Calculated properties

Task: estimate the PBE0-D3(BJ)/SMD//B3LYP-D4 with no outer waters and a literature proton hydration energy result for aqueous dissociation ([Bi(H2O2)(OH)(H2O)4]^2+ = [Bi(HO2)(OH)(H2O)3]^+ + H2O + H^+) (ligand, in any protonation state: peroxide) (remark: the same calculation in ωB97M-V/SMD missed its lab check; the method's mean absolute error on like measurements is 4.1 log units).
Answer: pKa at 25 °C -1.0

Q: What does r2SCAN + Landauer transport give for the bcc Mo Σ3 (112)[1-10] coherent twin boundary with Mn at the boundary (replacing Mo, 1.37 solute atoms per nm²) (remark: this method missed its lab check on pure metals' clean boundaries; the functionals differ widely on the added resistance; what a magnetic solute adds depends strongly on the functional; the functionals differ on the solute's moment; may not be converged)?
A: The specific resistance of one spin channel alone (spin up) is 1.43 fΩ m² and the specific resistance of one spin channel alone (spin down) is 1.42 fΩ m².

Task: estimate the r2SCAN result for lithium- and phosphorus-codoped wurtzite GaN, with 8.33% and 8.33% of cation sites occupied, respectively (single-domain, fully relaxed Ga40Li4P4N48 supercell, one special quasi-random structure) (remark: the same calculation in r2SCAN+rVV10 missed its lab check; functionals disagree widely).
Answer: piezoelectric constant d33 1.8 pm/V and piezoelectric constant d33,f of a clamped film (along c) 1.11 pm/V

Q: What does LAK on r2SCAN geometries give for an O atom (bonded to 2 In and 2 Zn; 3.02 Å from the defect) at interstitial H (charge -1; as a hydroxyl; nearest metals Zn at 2.4 Å, Zn at 2.5 Å, In at 2.6 Å, In at 2.6 Å and In at 2.8 Å) in a-In-Zn-O (cation ratio In:Zn = 1:2) (remark: such values missed their lab check; a learned potential made the glass; it may ionize in a larger cell; metals trap two of the electrons, and in HSE06 such forms are almost never as stable as charge +1; includes a lasting rearrangement of the glass)?
A: The quadrupole coupling C_Q of ¹⁷O is 6.18 MHz.